First-principles data

DFT (PBEsol) run on tetragonal BeS (P4₂/mnm) finished: strong-absorption onset (α = 10 μm⁻¹) = 5.250 eV, reflectivity R(λ = 589 nm) = 18.09 %, n(589 nm) = 2.480, extinction coefficient at 589 nm = 0.000, n(193 nm) = 3.757, extinction coefficient at 193 nm = 1.984
DFT (PBEsol) run on monoclinic Mg₄SnSe₂STe₂ (Pm) finished: strong-absorption onset (α = 10 μm⁻¹) = 1.904 eV, reflectivity R(λ = 589 nm) = 40.59 %, n(589 nm) = 4.292, extinction coefficient at 589 nm = 0.944, n(193 nm) = 1.571, extinction coefficient at 193 nm = 2.499
HSE06 hybrid DFT run on triclinic ordered Mg₀.₈Zn₀.₂S₀.₂Te₀.₆Se₀.₂ (P1) finished: strong-absorption onset (α = 10 μm⁻¹) = 4.106 eV, reflectivity R(λ = 589 nm) = 16.38 %, n(589 nm) = 2.360, extinction coefficient at 589 nm = 0.000, n(193 nm) = 2.175, extinction coefficient at 193 nm = 1.906
r2SCAN meta-GGA run on trigonal Al₆As₅N (P31m) finished: strong-absorption onset (α = 10 μm⁻¹) = 3.162 eV, reflectivity R(λ = 589 nm) = 27.81 %, n(589 nm) = 3.231, extinction coefficient at 589 nm = 0.044, n(193 nm) = 1.781, extinction coefficient at 193 nm = 2.726
EV93 run on orthorhombic ordered Ga₀.₂₅Al₀.₇₅P (Pmm2), neutral antisite aluminum on the gallium sublattice, biaxially strained by -0.75% in the (100) plane ({110} in cubic notation), cell of 32 atoms finished: strong-absorption onset (α = 10 μm⁻¹) = 3.580 eV, reflectivity R(λ = 589 nm) = 26.08 %, n(589 nm) = 3.088, extinction coefficient at 589 nm = 0.001, n(193 nm) = 1.283, extinction coefficient at 193 nm = 3.214
HSE06 hybrid DFT run on SnSeTe (C2) finished: strong-absorption onset (α = 10 μm⁻¹) = 1.348 eV, reflectivity R(λ = 589 nm) = 57.26 %, n(589 nm) = 4.281, extinction coefficient at 589 nm = 3.490, n(193 nm) = 1.321, extinction coefficient at 193 nm = 2.150
DFT (PBEsol) run on orthorhombic ordered CaPb₂Te₁.₅Se₁.₅ (Pmmm) finished: strong-absorption onset (α = 10 μm⁻¹) = 1.618 eV, reflectivity R(λ = 589 nm) = 50.75 %, n(589 nm) = 5.192, extinction coefficient at 589 nm = 1.957, n(193 nm) = 0.838, extinction coefficient at 193 nm = 1.761
HLE16 run on orthorhombic Na₂LiBiO₄ (Fmmm) finished: strong-absorption onset (α = 10 μm⁻¹) = 2.141 eV, reflectivity R(λ = 589 nm) = 17.09 %, n(589 nm) = 2.308, extinction coefficient at 589 nm = 0.438, n(193 nm) = 1.226, extinction coefficient at 193 nm = 0.478
r2SCAN meta-GGA run on AgLiCdSiSe3S (P1) finished: strong-absorption onset (α = 10 μm⁻¹) = 2.992 eV, reflectivity R(λ = 589 nm) = 21.41 %, n(589 nm) = 2.720, extinction coefficient at 589 nm = 0.086, n(193 nm) = 2.271, extinction coefficient at 193 nm = 1.394
r2SCAN meta-GGA run on monoclinic Hg₂V₂O₇ (C2/m) finished: strong-absorption onset (α = 10 μm⁻¹) = 2.529 eV, reflectivity R(λ = 589 nm) = 20.04 %, n(589 nm) = 2.621, extinction coefficient at 589 nm = 0.001, n(193 nm) = 1.745, extinction coefficient at 193 nm = 1.408
HSE06 hybrid DFT run on triclinic AlGa₅N₅P (P1) finished: strong-absorption onset (α = 10 μm⁻¹) = 4.554 eV, reflectivity R(λ = 589 nm) = 17.18 %, n(589 nm) = 2.416, extinction coefficient at 589 nm = 0.000, n(193 nm) = 2.978, extinction coefficient at 193 nm = 1.102
r2SCAN meta-GGA run on cubic Mg₂NF (Fd3̄m) finished: strong-absorption onset (α = 10 μm⁻¹) = 4.502 eV, reflectivity R(λ = 589 nm) = 9.461 %, n(589 nm) = 1.880, extinction coefficient at 589 nm = 0.106, n(193 nm) = 2.193, extinction coefficient at 193 nm = 0.300